Simulation summary

| Formula | System | Functional | Remark | Harmonic O-H stretching frequency [cm^-1] | O–H bond length [Å] | QTAIM charge of H [e] |
|---|---|---|---|---|---|---|
| interstitial H in amorphous In-Ga oxide (In:Ga = 2:1) | charge -1, as a hydroxyl whose O is bonded to In at 2.15 Å, In at 2.30 Å, In at 2.56 Å, with the next O 2.19 Å from H | r²SCAN | a learned potential made the glass; this method's wavenumbers just missed their lab check | 3706 | 0.967 | 0.57 |
| interstitial hydrogen in amorphous In$_2$O$_3$ | q = +1, H attached to an O that binds In at 2.18 Å, 2.18 Å and 2.57 Å, with the second-nearest O 2.4 Å from H | r²SCAN | a learned potential made the glass; this method's wavenumbers just missed their lab check | 3694 | 0.970 | 0.58 |
| interstitial H in amorphous In-Ga-Sn-Zn oxide (In:Ga:Sn:Zn = 2:1:1:2) | hydroxyl O bridging Sn at 2.14 Å, In at 2.26 Å and Zn at 2.48 Å, 2.21 Å between H and the next-closest O, defect in the +1 state | r²SCAN | a learned potential made the glass; this method's wavenumbers just missed their lab check | 3621 | 0.974 | 0.59 |
| interstitial H in amorphous In-Ga oxide (In:Ga = 3:1) | charge +1, as a hydroxyl whose O is bonded to In at 2.18 Å, In at 2.20 Å, In at 2.33 Å, with the next O 2.57 Å from H | r²SCAN | a learned potential made the glass; this method's wavenumbers just missed their lab check | 3678 | 0.971 | 0.61 |